Computed values

## Cs$_{2}$TiSb$_{2}$ (Ibam), neutral antimony vacancy, cell size N$_{atoms}$ = 30
r2SCAN+rVV10 results
net spin moment of the cell: 3 μB
largest spin moment on one atom: 1.206 μB

## CuGa$_{4}$AlTe$_{8}$ (P$\bar{4}$2m), silicon at the gallium position, sublattice concentration 1/8
DFT (r2SCAN) results
remark: doubtful
net spin moment of the cell: 0.479 μB
largest spin moment on one atom: 0.059 μB

## ZnAl2O4 spinel (Fd-3m), Co substituting for Zn, 1 in 4
PBEsol+SOC results
net spin moment of the cell: 2.999 μB
largest spin moment on one atom: 2.522 μB
largest orbital moment on one atom, in size: 0.169 μB

## Ba$_{2}$HfS$_{4}$ (P2$_{1}$/m), phosphorus at the sulfur position (site 1 of 3), sublattice concentration 1/16
TM results
net spin moment of the cell: 1 μB
largest spin moment on one atom: 0.308 μB

## 4H-SiC (P63mc), Ag substituting for Si (site 1 of 2), 6.25% Ag
MS2 results
remark: doubtful
net spin moment of the cell: 1.058 μB

## B20 iron monosilicide, indium at the iron position, sublattice concentration 1/16
BEEF-vdW results
remark: doubtful: the moment doesn't fit the electron count, so bands are partly filled on this k-mesh
net spin moment of the cell: 1.947 μB
largest spin moment on one atom: 0.347 μB

## wurtzite aluminium nitride (P6$_{3}$mc), germanium at the nitrogen position, sublattice concentration 1/24
DFT (PBEsol) results
net spin moment of the cell: 1 μB
largest spin moment on one atom: 0.170 μB

## Cu$_{2}$HfSe$_{3}$ (P2$_{1}$/m), neutral copper on the hafnium site, cell size N$_{atoms}$ = 24
r2SCAN+D3(BJ)-ATM results
remark: doubtful: the moment doesn't fit the electron count, so bands are partly filled on this k-mesh
net spin moment of the cell: 0.561 μB
largest spin moment on one atom: 0.047 μB